DFT results

Ge4Si4TiZr3 (space group C222)
functional: AM05
remark: doubtful: it includes the strain energy of another functional's geometry
mixing energy relative to TiGeSi and ZrGeSi in the F222 structure: 14.47 meV per atom

Ge2Si2TiZr (space group F222)
functional: r2SCAN+rVV10+SOC
remark: doubtful: it includes the strain energy of another functional's geometry
mixing energy relative to TiGeSi and ZrGeSi in the F222 structure: 30.43 meV per atom